Task: estimate the r2SCAN result for Gd$_{2}$W$_{2}$O$_{9}$ (space group P2$_{1}$/c, monoclinic).
Answer: κ-weighted median phonon MFP (r2SCAN, BTE, 300 K) 21.9 nm and four-phonon contribution to the total scattering rate of heat-carrying phonons at room temperature (BTE, r2SCAN) 4.5 %

Task: estimate the r2SCAN result for WO$_{2}$ (space group Pbcn, orthorhombic).
Answer: κ-weighted median phonon MFP (r2SCAN, BTE, 300 K) 41.0 nm and four-phonon contribution to the total scattering rate of heat-carrying phonons at room temperature (BTE, r2SCAN) 1.5 %

Task: estimate the r2SCAN result for LaCrOS$_{2}$ (space group Pnma, orthorhombic).
Answer: κ-weighted median phonon MFP (r2SCAN, BTE, 300 K) 38.4 nm and four-phonon contribution to the total scattering rate of heat-carrying phonons at room temperature (BTE, r2SCAN) 4.0 %

Task: estimate the r2SCAN result for Ru$_{2}$TiGe (space group P6$_{3}$/mmc, hexagonal).
Answer: κ-weighted median phonon MFP (r2SCAN, BTE, 300 K) 4.4 nm, four-phonon contribution to the total scattering rate of heat-carrying phonons at room temperature (BTE, r2SCAN) 13.0 % and relative increase in r²SCAN κ$_{lat}$ at room temperature on removing phonon-isotope scattering 0.7 %

Q: What does r2SCAN give for SrGe$_{4}$O$_{9}$ (space group P321, trigonal)?
A: The κ-weighted median phonon MFP (r2SCAN, BTE, 300 K) is 4.3 nm and the four-phonon contribution to the total scattering rate of heat-carrying phonons at room temperature (BTE, r2SCAN) is 11.8 %.

Q: What does r2SCAN give for Al$_{4}$GeSiAs$_{4}$ (space group P3m1, trigonal)?
A: The κ-weighted median phonon MFP (r2SCAN, BTE, 300 K) is 387.2 nm, the lattice contribution to the thermal conductivity at room temperature (directional average, single isotope per element, r2SCAN + BTE) is 76.62 W/(m·K) and the four-phonon contribution to the total scattering rate of heat-carrying phonons at room temperature (BTE, r2SCAN) is 16.2 %.

Task: estimate the r2SCAN result for Sn$_{4}$WO$_{11}$ (space group P2$_{1}$/c, monoclinic).
Answer: κ-weighted median phonon MFP (r2SCAN, BTE, 300 K) 93.3 nm, lattice contribution to the thermal conductivity at room temperature (directional average, single isotope per element, r2SCAN + BTE) 12.39 W/(m·K) and four-phonon contribution to the total scattering rate of heat-carrying phonons at room temperature (BTE, r2SCAN) 2.8 %

Task: estimate the r2SCAN result for K$_{2}$NaNi$_{3}$H$_{9}$ (space group R$\bar{3}$m, rhombohedral).
Answer: κ-weighted median phonon MFP (r2SCAN, BTE, 300 K) 34.7 nm and four-phonon contribution to the total scattering rate of heat-carrying phonons at room temperature (BTE, r2SCAN) 12.0 %

Task: estimate the r2SCAN result for Cu$_{2}$Pt$_{4}$SiB$_{2}$S$_{10}$ (space group Pmna, orthorhombic).
Answer: κ-weighted median phonon MFP (r2SCAN, BTE, 300 K) 143.3 nm, lattice contribution to the thermal conductivity at room temperature (directional average, single isotope per element, r2SCAN + BTE) 13.70 W/(m·K) and four-phonon contribution to the total scattering rate of heat-carrying phonons at room temperature (BTE, r2SCAN) 5.4 %

Q: What does r2SCAN give for InTa7O19 (space group P-6c2)?
A: The κ-weighted median phonon MFP (r2SCAN, BTE, 300 K) is 2.3 nm and the four-phonon contribution to the total scattering rate of heat-carrying phonons at room temperature (BTE, r2SCAN) is 14.2 %.

Task: estimate the r2SCAN result for GdSiBO$_{5}$ (space group P2$_{1}$/c, monoclinic).
Answer: κ-weighted median phonon MFP (r2SCAN, BTE, 300 K) 79.3 nm and four-phonon contribution to the total scattering rate of heat-carrying phonons at room temperature (BTE, r2SCAN) 3.3 %

Task: estimate the r2SCAN result for CdSnP$_{14}$ (space group Pnma, orthorhombic).
Answer: κ-weighted median phonon MFP (r2SCAN, BTE, 300 K) 23.5 nm, lattice contribution to the thermal conductivity at room temperature (directional average, single isotope per element, r2SCAN + BTE) 3.40 W/(m·K) and four-phonon contribution to the total scattering rate of heat-carrying phonons at room temperature (BTE, r2SCAN) 9.0 %

Q: What does r2SCAN give for NaBaBr$_{3}$ (space group Pnma, orthorhombic)?
A: The κ-weighted median phonon MFP (r2SCAN, BTE, 300 K) is 4.3 nm and the four-phonon contribution to the total scattering rate of heat-carrying phonons at room temperature (BTE, r2SCAN) is 17.0 %.

Task: estimate the r2SCAN result for AgCu$_{2}$Sc$_{3}$Se$_{6}$ (space group C2/m, monoclinic).
Answer: κ-weighted median phonon MFP (r2SCAN, BTE, 300 K) 2.8 nm and four-phonon contribution to the total scattering rate of heat-carrying phonons at room temperature (BTE, r2SCAN) 24.0 %

Task: estimate the r2SCAN+rVV10 result for ottemannite Sn$_{2}$S$_{3}$.
Answer: κ-weighted median phonon MFP (r2SCAN, BTE, 300 K) 13.7 nm, lattice contribution to the thermal conductivity at room temperature (directional average, single isotope per element, r2SCAN + BTE) 2.09 W/(m·K), four-phonon contribution to the total scattering rate of heat-carrying phonons at room temperature (BTE, r2SCAN) 11.4 % and r2SCAN Boltzmann-transport lattice thermal conductivity κ$_{l}$ along the best-conducting direction at room temperature 4.42 W/(m·K)